Simulation summary

We ran CCSD(T)//ωB97X-D3(BJ) on gaseous Al(NCO) (name: (isocyanato)aluminium) (remark: not checked against measurements) and found that its vertical ionisation energy (VIE) is 9.35 eV and its ionization energy (adiabatic) is 9.14 eV.
We ran RPBE + transition-state theory with r²SCAN vibrations on the Si vacancy defect on the CrB-type ScSi(010) surface terminated by both Sc and Si atoms (unreconstructed surface, lowest-energy termination) (remark: the same calculation in r2SCAN missed its lab check on pure metals' adatoms; uses lower magnetic states in which it wasn't relaxed) and found that its base-10 logarithm of the defect diffusion coefficient (cm²/s) across [001] at 300 °C is -26.2, its log10 [δ_sD_s (cm³/s)] across [001], 100 °C, stoichiometric compound is -69.9, its log10 [δ_sD_s (cm³/s)] across [001], 300 °C, stoichiometric compound is -48.2 and its log10 [δ_sD_s (cm³/s)] across [001], 400 °C, stoichiometric compound is -42.2.
We ran r²SCAN-D4//ωB97X-D3(BJ) on the gas-phase DI process e⁻ + C5F10O → 2e⁻ + (CF3)2CFCO⁺ + CF3 (parent molecule: perfluoro(3-methyl-2-butanone)) and found that its 0 K thermochemical threshold energy is 11.73 eV.
We ran HSE06 ΔSCF on r²SCAN geometries on the (V_Ga + H_i) complex in wurtzite GaN (charge -2, atom: N with 1 H at 1.04 Å and 3 Ga at 1.94 to 1.95 Å, 1.0 Å from the defect) (remark: such values missed their lab check) and found that its binding-energy shift of the N 1s photoemission peak from its position in the defect-free material is -0.12 eV.
We ran HSE06 hybrid DFT on an O vacancy near the interface of amorphous HfO2 on amorphous InGaZn4O7 (4.3 Å into the amorphous HfO2 from interface 2, at a site bonded to 4 Hf) (remark: one site in one model) and found that its net spin moment, q = +2 is 0.00 Bohr magnetons and its nearest Hf–Hf spacing across the vacancy for q = +2 is 3.22 Å.
We ran r²SCAN+rVV10 on the band of the antisymmetric N-H stretch of weakly hydrogen-bonded NH2 bonded to Al (2 modes per cell) at the reacting site before the step N-H* + SiMe3(NMe2) → N-SiMe3* + HNMe2 on NH2/H-terminated AlN(10-10) (one NH2 on each surface Al, one H on each surface N) (A_cell = 0.9 nm²) (remark: not checked against measurements) and found that its infrared intensity I_⊥ (per cell, field perpendicular to the surface plane) is 0.7 km/mol.
When tetragonal (P42/nmc) Hf0.5Zr0.5O2 with In on 6.25% of the cation sites and Ta on 6.25% of the cation sites (stress-free, one quasi-random Hf14Zr14In2Ta2O64 cell) is calculated with HSE06 on r²SCAN+rVV10 geometries (remark: the same calculation in r2SCAN+rVV10 missed its lab check), the ΔE relative to the polar Pca2_1 phase is 51.1 meV per formula unit.
When Cu_i in alpha-SnO is calculated with DD-RSH-CAM (remark: a lower state may be missing; this method missed its lab check), the highest stable defect charge state is 1 e and the minimum stable charge state is 0.00 e.